Calculated properties

Calculations on Al2Ce2Co15 (R-3m) with r2SCAN meta-GGA yield a site-projected magnetic moment of Ce of -0.83 μ_B and a site-projected magnetic moment of Al of -0.07 μ_B.

With r2SCAN meta-GGA, we obtain for AgF3Fr (I4/mcm) an E_above_hull of 0.0 meV/atom, a calculated density of 6.93 g/cm3 and a ΔEf with SOC of -2.046 eV/atom.

With r2SCAN meta-GGA, we obtain for La2NO (P-3m1) an O quadrupolar coupling constant CQ (absolute value) of 0.397 MHz, a highest-frequency O NQR line of 0.119 MHz, a N-site Vzz of 0.20 ×10²¹ V/m², a (Vxx − Vyy)/Vzz at the N site of 0.00, a N quadrupolar coupling constant CQ (absolute value) of 0.098 MHz and a highest-frequency N NQR line of 0.074 MHz.

With r²SCAN+rVV10 shifted to the HSE06 gap, we obtain for Na2NdAcTe4 (P2/m) (remark: 4f levels left out) a theoretical offset of the absorption onset above the band gap of 0.71 eV, an energy at which direct absorption first reaches 10 per micrometre of 2.79 eV, a linear absorption coefficient (direct transitions, 589 nm) of 0.071 per μm and a theoretical maximum power conversion efficiency of a 0.5 μm thick solar cell from direct absorption of 8.7 %.